Computed values

- BiGeTe3 in No. 12: r2SCAN+rVV10 (remark: may be too low, without LO-TO splitting) upper limit of the phonon spectrum 175 cm^-1
- MgZnMn4S8 in I-4m2: r2SCAN meta-GGA upper limit of the phonon spectrum 392 cm^-1
- lithium hexafluorohafnate in No. 162: r2SCAN meta-GGA upper limit of the phonon spectrum 607 cm^-1, maximum ωLO(Γ) 607 cm^-1, average phonon frequency ⟨ω⟩ 297 cm^-1, first-moment Debye temperature 570 K, largest gap in the vibrational density of states (VDOS) 7 cm^-1, phonon zero-point energy EZP 55.3 meV per atom
- potassium thioarsenite in No. 198: r2SCAN+rVV10 upper limit of the phonon spectrum 367 cm^-1, maximum ωLO(Γ) 367 cm^-1, average phonon frequency ⟨ω⟩ 157 cm^-1, first-moment Debye temperature 301 K, largest gap in the vibrational density of states (VDOS) 77 cm^-1, phonon zero-point energy EZP 29.1 meV per atom
- AgFeC2O6 in No. 148: r2SCAN+U upper limit of the phonon spectrum 1519 cm^-1, maximum ωLO(Γ) 1503 cm^-1, average phonon frequency ⟨ω⟩ 540 cm^-1, first-moment Debye temperature 1037 K, largest gap in the vibrational density of states (VDOS) 281 cm^-1, phonon zero-point energy EZP 100.5 meV per atom
- ThPo2Br2 in C2/m: r2SCAN+rVV10 (remark: may be too low, without LO-TO splitting) upper limit of the phonon spectrum 173 cm^-1
- lithium peroxide in No. 12: r2SCAN meta-GGA upper limit of the phonon spectrum 879 cm^-1, average phonon frequency ⟨ω⟩ 413 cm^-1, first-moment Debye temperature 793 K, largest gap in the vibrational density of states (VDOS) 142 cm^-1, phonon zero-point energy EZP 76.9 meV per atom, heat capacity per unit mass at constant volume and 298 K 1.56 J/g·K
- RhZnY2O6 in No. 14: r2SCAN meta-GGA (remark: may be too low, without LO-TO splitting) upper limit of the phonon spectrum 659 cm^-1
- BeZnSe2 in No. 122: r2SCAN meta-GGA upper limit of the phonon spectrum 519 cm^-1, maximum ωLO(Γ) 519 cm^-1, average phonon frequency ⟨ω⟩ 235 cm^-1, first-moment Debye temperature 451 K, largest gap in the vibrational density of states (VDOS) 192 cm^-1, phonon zero-point energy EZP 43.8 meV per atom
- NaZnSO4F in No. 15: r2SCAN meta-GGA upper limit of the phonon spectrum 1193 cm^-1, maximum ωLO(Γ) 1193 cm^-1
- Ti3Se in No. 63: r2SCAN meta-GGA upper limit of the phonon spectrum 309 cm^-1, average phonon frequency ⟨ω⟩ 212 cm^-1, first-moment Debye temperature 407 K, largest gap in the vibrational density of states (VDOS) 0 cm^-1, phonon zero-point energy EZP 39.5 meV per atom, heat capacity per unit mass at constant volume and 298 K 0.408 J/g·K
- SnSrO2 in No. 59: r2SCAN+rVV10 upper limit of the phonon spectrum 700 cm^-1, maximum ωLO(Γ) 700 cm^-1
- Nd2O2Se in P-3m1: r2SCAN meta-GGA upper limit of the phonon spectrum 534 cm^-1, maximum ωLO(Γ) 534 cm^-1, average phonon frequency ⟨ω⟩ 236 cm^-1, first-moment Debye temperature 453 K, largest gap in the vibrational density of states (VDOS) 43 cm^-1, phonon zero-point energy EZP 43.9 meV per atom
- Y2WO6 in P2/c: r2SCAN meta-GGA upper limit of the phonon spectrum 857 cm^-1, maximum ωLO(Γ) 857 cm^-1, average phonon frequency ⟨ω⟩ 366 cm^-1, first-moment Debye temperature 703 K, largest gap in the vibrational density of states (VDOS) 20 cm^-1, phonon zero-point energy EZP 68.1 meV per atom
- CrCu3O6 in No. 148: r2SCAN meta-GGA (remark: may be too low, without LO-TO splitting) upper limit of the phonon spectrum 625 cm^-1
- Ba2ScInS5 in Cmc21: r2SCAN+rVV10 upper limit of the phonon spectrum 366 cm^-1, maximum ωLO(Γ) 364 cm^-1, average phonon frequency ⟨ω⟩ 179 cm^-1, first-moment Debye temperature 343 K, largest gap in the vibrational density of states (VDOS) 0 cm^-1, phonon zero-point energy EZP 33.2 meV per atom
- Ba2Ca2Sb2O in I4/mmm: r2SCAN+rVV10 upper limit of the phonon spectrum 344 cm^-1, maximum ωLO(Γ) 333 cm^-1, average phonon frequency ⟨ω⟩ 141 cm^-1, first-moment Debye temperature 271 K, largest gap in the vibrational density of states (VDOS) 0 cm^-1, phonon zero-point energy EZP 26.3 meV per atom
- InCo2Nb2Sb in No. 122: r2SCAN meta-GGA upper limit of the phonon spectrum 313 cm^-1, maximum ωLO(Γ) 313 cm^-1, average phonon frequency ⟨ω⟩ 193 cm^-1, first-moment Debye temperature 371 K, largest gap in the vibrational density of states (VDOS) 9 cm^-1, phonon zero-point energy EZP 36.0 meV per atom
- K2PbNi(NO2)6 in Fm-3: r2SCAN+U upper limit of the phonon spectrum 1398 cm^-1, average phonon frequency ⟨ω⟩ 457 cm^-1, first-moment Debye temperature 876 K, largest gap in the vibrational density of states (VDOS) 488 cm^-1, phonon zero-point energy EZP 84.9 meV per atom, heat capacity per unit mass at constant volume and 298 K 0.626 J/g·K
- zinc-blende cadmium selenide in No. 216: r2SCAN+rVV10 upper limit of the phonon spectrum 206 cm^-1, maximum ωLO(Γ) 206 cm^-1, average phonon frequency ⟨ω⟩ 124 cm^-1, first-moment Debye temperature 238 K, largest gap in the vibrational density of states (VDOS) 27 cm^-1, phonon zero-point energy EZP 23.0 meV per atom; vs observed: zone-centre LO phonon = 209 cm⁻¹ (zincblende, 300 K); CdSe (P63mc): Debye temperature = 181 K
- CuAg2P2O7 in No. 15: r2SCAN meta-GGA upper limit of the phonon spectrum 1179 cm^-1, maximum ωLO(Γ) 1167 cm^-1, average phonon frequency ⟨ω⟩ 429 cm^-1, first-moment Debye temperature 822 K, largest gap in the vibrational density of states (VDOS) 121 cm^-1, phonon zero-point energy EZP 79.7 meV per atom
- HgCd3Te4 in I-42m: r2SCAN+rVV10 upper limit of the phonon spectrum 162 cm^-1, maximum ωLO(Γ) 162 cm^-1, average phonon frequency ⟨ω⟩ 97 cm^-1, first-moment Debye temperature 186 K, largest gap in the vibrational density of states (VDOS) 0 cm^-1, phonon zero-point energy EZP 18.0 meV per atom
- sillenite-type Bi12GeO20: r2SCAN meta-GGA upper limit of the phonon spectrum 709 cm^-1, average phonon frequency ⟨ω⟩ 271 cm^-1, first-moment Debye temperature 520 K, largest gap in the vibrational density of states (VDOS) 46 cm^-1, phonon zero-point energy EZP 50.4 meV per atom, heat capacity per unit mass at constant volume and 298 K 0.237 J/g·K
- AcHICl in No. 160: r2SCAN+rVV10 upper limit of the phonon spectrum 1077 cm^-1, maximum ωLO(Γ) 1077 cm^-1, average phonon frequency ⟨ω⟩ 309 cm^-1, first-moment Debye temperature 592 K, largest gap in the vibrational density of states (VDOS) 484 cm^-1, phonon zero-point energy EZP 57.4 meV per atom